Calculated properties

formula  symmetry  case  functional  remark  result
monoclinic HfO2  P21/c  C on O's site next to Sn on Hf's site  PBE0  some electrons of C_O–Sn_Hf(-4) may be the host's own  binding energy (positive if they attract) (C_O(-2) + Sn_Hf(-2) → C_O–Sn_Hf(-4)) -1.12 eV
monoclinic zirconium dioxide  P2_1/c  (H_{i} + Cl_{O}) complex  DFT (r2SCAN)  -  binding energy (positive if they attract) (Cl_O(+1) + H_i(+1) → Cl_O–H_i(+2)) 0.07 eV; binding energy (positive if they attract) (Cl_O(+1) + H_i(-1) → Cl_O–H_i(0)) 0.44 eV; binding energy (positive if they attract) (Cl_O(0) + H_i(-1) → Cl_O–H_i(-1)) 0.38 eV
HZO  Pc  (V_{Hf} + F_{O}) complex, alloy with ordered site occupancy  DFT (r2SCAN)  F_O–v_Hf can rearrange into a lower defect; v_Hf can rearrange into a lower defect  binding energy (positive if they attract) (F_O(+1) + v_Hf(-4) → F_O–v_Hf(-3)) 1.52 eV
α-aluminum oxide  -  (Zr_{Al} + F_{O}) complex  hybrid DFT (HSE06)  -  binding energy (positive if they attract) (Fermi level at the valence band's top) -0.50 eV; binding energy (positive if they attract) (Fermi level at mid-gap) -0.50 eV; binding energy (positive if they attract) (between neutral defects) 1.75 eV